DFT results

[PBEsol] ThGeO4 [I4_1/a]: net magnetic moment μ = 0.00 Bohr magnetons per atom
[PBE] BiAuRb2 [Cmcm]: net magnetic moment μ = 0.00 Bohr magnetons per atom
[r²SCAN] Be2CuNi3Si2 [P-4m2]: average volume per atom = 10.0 A^3/atom
[HSE06] Sr4SiI4 [C2/m]: calculated energy gap = 0.96 eV